{"compound": "amorphous InGaZnO4", "system": "Zn atom (neighbours O at 1.98, 2.03, 2.07, 2.13 and 2.25 Å; nearest metal Ga at 3.02 Å; 2.31 Å from the defect) at interstitial H (charge 0; as H on metal; nearest metals Zn at 1.8 Å, Zn at 2.3 Å, In at 3.2 Å, Ga at 3.2 Å and In at 3.3 Å)", "method": "r2SCAN meta-GGA", "remark": "a learned potential made the glass; the structure isn't a minimum in HSE06; the isotropic part lacks core polarization; this form is never the stable one in HSE06", "⁶⁷Zn isotropic hf coupling [MHz]": -13.6, "⁶⁷Zn hyperfine principal value (smallest in magnitude) [MHz]": -10.1, "intermediate-magnitude principal value of the ⁶⁷Zn hyperfine tensor [MHz]": -14.9, "⁶⁷Zn HFC tensor principal value of greatest magnitude [MHz]": -15.8}
{"compound": "vacuum-separated HfO2 (111) slab containing 4 cation planes and constructed from the non-centrosymmetric orthorhombic structure (space group Pca2_1)", "system": "polarization along c, 1 OH⁻ adsorbed on the positive surface and 1 H⁺ on the negative surface per 45 Å² cell", "method": "r2SCAN+rVV10", "remark": "not checked against measurements", "⟨M–O⟩ bond length of 2-coordinated O at the positive polar (P⁺) termination [angstrom]": 2.02, "average net atomic charge (Bader) of oxygen with 2 cation neighbors at the polarization's positive face [e]": -1.28, "⟨M–O⟩ bond length of 3-coordinated O at the positive polar (P⁺) termination [angstrom]": 2.16, "average net atomic charge (Bader) of oxygen with 3 cation neighbors at the polarization's positive face [e]": -1.33, "⟨M–O⟩ bond length of 4-coordinated O at the positive polar (P⁺) termination [angstrom]": 2.18, "average net atomic charge (Bader) of oxygen with 4 cation neighbors at the polarization's positive face [e]": -1.34}
{"compound": "bare RuAl (110) substrate", "system": "Ni atom (bonded to 4 C, and to Al and 2 Ru of the surface) of intact adsorbed NiCp2, 1.00 nm⁻² coverage", "method": "PBEsol ΔSCF on r2SCAN+rVV10 geometries", "remark": "not checked against measurements; partly dissociated, with a bond stretched by over 18%; less sure for a transition metal in a compound", "EB(Ni 2p3/2) + Φ(adsorbate-free surface) − EB(Ni 2p3/2 of Ni bonded to 4 C in gas-phase Ni(CO)4) [eV]": -4.56}
{"compound": "gas-phase reaction TaF4(NCO) → TaF4 + NCO", "method": "a collision-limit estimate on r2SCAN-D4//PBE0-D3(BJ)", "remark": "not checked against measurements", "log10 of the upper limit to the high-pressure-limit rate constant (s⁻¹) at 200 °C": -29.6, "log10 of the upper limit to the high-pressure-limit rate constant (s⁻¹) at 300 °C": -21.1, "log10 of the upper limit to the high-pressure-limit rate constant (s⁻¹) at 400 °C": -15.2}
{"compound": "amorphous In-Ga oxide (In:Ga = 1:5)", "system": "O atom (bonded to 2 Ga; to 3 Ga without the defect; 1.85 Å from the defect) at an O vacancy (charge +2; the missing O was bonded to 3 Ga; nearest metals Ga at 2.1 Å, Ga at 2.6 Å, Ga at 2.7 Å, Ga at 3.1 Å and Ga at 3.4 Å)", "method": "HSE06 on r2SCAN geometries", "remark": "such values missed their lab check; a learned potential made the glass; includes a lasting rearrangement of the glass", "¹⁷O quadrupole coupling constant (C_Q) [MHz]": -7.12}
{"compound": "the gas-phase dissociation Rh(OMe)⁻ → Rh + OCH3⁻", "method": "ωB97M-V//ωB97X-D3(BJ)", "remark": "not checked against measurements; a ground state's spin is unsure; spin-contaminated; an atom's spin-orbit lowering may be too small", "ΔE_diss(0 K) [eV]": 2.16}
{"compound": "CH2CN adsorbed on Si-terminated IrSi(011) (axes b < a < c)", "method": "rev-vdW-DF2", "remark": "this method missed its lab check", "E_form (ref. CH4(g), NH3(g), H2(g)) [eV]": 2.57}
{"compound": "the gas-phase ion-pair formation e⁻ + InCl3(PMe3) → InCl2(PMe3)⁺ + Cl⁻ + e⁻", "method": "r2SCAN-D4//ωB97X-D3(BJ)", "remark": "not checked against measurements", "0 K thermochemical threshold energy [eV]": 6.79}